Q: What does r²SCAN+D3(BJ) give for N substituting for Se (site 3 of 3) in Mo2Se3Te (P3m1) (under -1.5% of biaxial strain in the (0001) plane, 1 in 12) (remark: doubtful)?
A: The net spin moment of the cell is 0.125 μB and the largest spin moment on one atom is 0.017 μB.

Q: What does PBE give for As substituting for Te in wurtzite MgTe (P63mc) (1 in 18) (remark: doubtful)?
A: The net spin moment of the cell is 0.312 μB and the largest spin moment on one atom is 0.125 μB.

Task: estimate the PBEsol result for a neutral F vacancy (site 1 of 4) in NiMg₃F₈ (P2/m, monoclinic) (supercell size: 24 atoms).
Answer: net spin moment of the cell 3.031 μB and largest spin moment on one atom 1.415 μB

Q: What does PBEsol give for Ge at the Ga position in AlGaO₃ (R32, rhombohedral) (1/8 substitution)?
A: The net spin moment of the cell is 0.925 μB and the largest spin moment on one atom is 0.309 μB.